formula	space group	method	result
RaSrMg2S4	Cm, #8	r2SCAN+rVV10, for one domain at 0 K	unsigned longitudinal piezoelectric modulus d in the c direction 9.3 pC/N
LaO(OH)	Pmn21, #31	r2SCAN, for one domain at 0 K	unsigned longitudinal piezoelectric modulus d in the c direction 0.8 pC/N
KNa3Al4Si4O16	I-4, #82	r2SCAN, for one domain at 0 K	unsigned longitudinal piezoelectric modulus d in the c direction 0.0 pC/N
Na2BiCuCl6	R3, #146	r2SCAN+rVV10, for one domain at 0 K	unsigned longitudinal piezoelectric modulus d in the c direction 17.3 pC/N
CaTiO3	R3c, #161	r2SCAN, for one domain at 0 K	unsigned longitudinal piezoelectric modulus d in the c direction 30.8 pC/N
α-TaO(PO4)	-	a symmetry test for piezoelectricity	unsigned longitudinal piezoelectric modulus d in the c direction 0.0 pC/N; maximum electromechanical coupling coefficient k_t² 0.0 %; d33,max 0.0 pC/N; maximum longitudinal piezoelectric stress coefficient 0.00 C m⁻²; largest thin-film transverse piezoelectric coefficient e31,f 0.00 C m⁻²; highest longitudinal piezoelectric g constant 0 mV m/N
CsPbClF2	I4mm, #107	r2SCAN+rVV10, for one domain at 0 K	unsigned longitudinal piezoelectric modulus d in the c direction 2.6 pC/N
CsNbMoO6	P41, #76	r2SCAN, for one domain at 0 K	unsigned longitudinal piezoelectric modulus d in the c direction 30.1 pC/N
zinc-blende NaCl	-	r2SCAN, for one domain at 0 K	unsigned longitudinal piezoelectric modulus d in the c direction 0.0 pC/N
Sr3CaSb2O	Immm	a symmetry test for piezoelectricity	unsigned longitudinal piezoelectric modulus d in the c direction 0.0 pC/N; maximum thickness-extensional electromechanical coupling coefficient k_t² 0.0 %; maximum longitudinal piezoelectric strain coefficient d 0.0 pC/N; maximum longitudinal piezoelectric stress coefficient 0.00 C m⁻²; maximum longitudinal piezoelectric voltage coefficient 0 mV m/N; hydrostatic piezoelectric coefficient dh 0.0 pC/N
Cs6HgSe4	P63mc	r2SCAN+rVV10, for one domain at 0 K	unsigned longitudinal piezoelectric modulus d in the c direction 44.6 pC/N
CaLaN2H	R3m, #160	r2SCAN+rVV10, for one domain at 0 K	unsigned longitudinal piezoelectric modulus d in the c direction 2.4 pC/N
K4AgCl5	I4, #79	r2SCAN+rVV10, for one domain at 0 K	unsigned longitudinal piezoelectric modulus d in the c direction 7.7 pC/N
tetragonal LiYO2	I41/amd, #141	a symmetry test for piezoelectricity	unsigned longitudinal piezoelectric modulus d in the c direction 0.0 pC/N; maximum electromechanical coupling coefficient k_t² 0.0 %; d33,max 0.0 pC/N; maximum longitudinal piezoelectric stress coefficient 0.00 C m⁻²; largest thin-film transverse piezoelectric coefficient e31,f 0.00 C m⁻²; highest longitudinal piezoelectric g constant 0 mV m/N
CaGeP2S6	Pc, #7	r2SCAN+rVV10, for one domain at 0 K	unsigned longitudinal piezoelectric modulus d in the c direction 4.8 pC/N
MgBeI4	I-4, #82	LDA, for one domain at 0 K	unsigned longitudinal piezoelectric modulus d in the c direction 0.0 pC/N